First-principles data

amorphous SiO₂ after drying, with exposed, strained Si and a free OH coverage of 1.4 per nm², reaction O-H* + SnCl4 → O-SnCl3* + HCl, lateral cell area: 1.45 nm² by optB88-vdW//r²SCAN+rVV10 (remark: r2SCAN+rVV10 missed its lab check on barriers; one patch of a glass that a learned potential made; the slab has a lower form) → Ea from the adsorbed state 0.99 eV, apparent barrier (transition state vs. separated reactants) 0.04 eV
2×1-reconstructed Si(001), otherwise Br-terminated, reaction PH3(g) → PH2* + H* (dissociative adsorption) at the two atoms of one dimer (bare Si and bare Si), 2.36 nm² slab cell by RPBE//r²SCAN+rVV10 (remark: r2SCAN+rVV10 missed its lab check on barriers) → activation barrier from the adsorbed state 0.63 eV, apparent activation energy (TS relative to the separated reactants) -0.11 eV, reverse activation barrier Ea(rev) 1.58 eV